First-principles data

Calculations on BaSrHgTe3 in Pnma with r2SCAN+rVV10 yield a net magnetization of 0.00 μ_B/atom.

With r2SCAN, we obtain for GaAs doped with beryllium (10^19.49 cm⁻³) and antimony (10^20.5 cm⁻³) and annealed at 475 °C following growth at 1000 °C in 10^−1 bar of hydrogen with anion share 0.5 a log₁₀ of the free-hole density nh in cm⁻³ of 19.49, a log₁₀ of the concentration of compensating charges in cm⁻³ of 14.83, a base-10 logarithm of the equilibrium solubility in cm⁻³ of 20.79 and a dopant supersaturation of -0.248 eV.

Calculations on NiSi2 in the type-B orientation on silicon with a substrate doping of 3 × 10²⁰ cm⁻³ with PBE yield a work per unit area to separate the interface into two free surfaces of 2.28 J m⁻².

With r2SCAN+U, with Eu²⁺ and U = 5 eV, we obtain for EuCuSeF in #129 (U: 5, valence: 2) a r2SCAN+U energy of the highest occupied 4f state of -0.8 eV and a lowest-lying empty 4f level position calculated with r2SCAN + Hubbard U of 9.9 eV.

Calculations on the (100) surface plane of RaBeSe2 (radium beryllium selenide) in #14 with r2SCAN+rVV10 yield a surface energy σ of 0.48 J m⁻².

With r²SCAN, we obtain for intermetallic Tb2ThNi2 in #12 (remark: 4f moments left out) a net magnetization of 0.11 μ_B/atom.

With r2SCAN+rVV10, we obtain for Rb2YbI2Cl2 (114) in #139 (remark: perhaps lowered by a distortion) a surface energy σ of 0.43 J m⁻².

Calculations on Li3Bi5I12 in R3 with r²SCAN yield an E_f of -0.70 eV/atom.